Computed values

GW (G0W0@r²SCAN) predicts that murdochite-type Ni6MnO8 (Fm-3m) has a calculated band gap of 2.83 eV.
r²SCAN gives Al9 Er1 Ni3 (R32) a number of interstitial electrons per formula unit of 0.51.